Computed values

YPtIn (P6̄2m, hexagonal) was studied in r²SCAN, where its absorption cross section per unit volume of a small sphere in water from 400 to 700 nm equals 16 μm²/μm³ and its absorption cross section per unit volume of a small sphere in water from 700 to 1350 nm equals 7.3 μm²/μm³. Within r²SCAN, NbFe4Zn (F-43m) is found to have a dNN(Fe–Fe) of 2.38 angstrom, a NN Fe–Zn separation of 2.80 angstrom and a NN Nb–Fe separation of 2.80 angstrom. K3PuI6 (P21/c) was studied in r2SCAN+U, where its calculated E_gap equals 1.85 eV. Mo₂Cr (Cmcm, orthorhombic) was studied in r²SCAN, where its volume equals 14.5 Å³ per atom. Within r²SCAN, MoNi12Ge3 (P4/mmm) is found to have a formation energy of -0.17 eV/atom. Within r2SCAN+rVV10, CsAgZnI₄ (P2₁/m, monoclinic) is found to have a calculated E_gap of 3.08 eV. Ti₆FeZn (I4/mmm, tetragonal) was studied in r²SCAN, where its spectral width of the indefinite-permittivity range equals 0.00 eV and its mean ε2 over 800–2500 nm (interband only, no Drude term) equals 46. MgCuAu₃ (C2/c, monoclinic) was studied in r²SCAN, where its size of the Cu NMR quadrupolar coupling CQ equals 7.45 MHz and its max. NQR freq. (Cu) equals 3.88 MHz. Cs₅AtBr₄ (Immm, orthorhombic) was studied in r2SCAN+rVV10, where its mean atoms-in-molecules (AIM) charge on Cs equals 0.83 e, its mean atoms-in-molecules (AIM) charge on At equals -0.77 e and its mean atoms-in-molecules (AIM) charge on Br equals -0.84 e. Within r²SCAN, Th7Ru3 (P63mc) is found to have a Vzz(Ru) of 9.79 ×10²¹ V/m², an asymmetry parameter of the electric field gradient at Ru of 0.95, a size of the Ru NMR quadrupolar coupling CQ of 109 MHz and a max. NQR freq. (Ru) of 29.0 MHz. ThRh (Cmcm) was studied in r²SCAN, where its absorptive part of the interband relative permittivity at 3 eV equals 16 and its absorptive part of the interband relative permittivity at 5 eV equals 13. Within r²SCAN, TbRhGe₂ (Immm, orthorhombic) is found to have a Vzz(Rh) of -6.82 ×10²¹ V/m² and an asymmetry parameter of the electric field gradient at Rh of 0.79.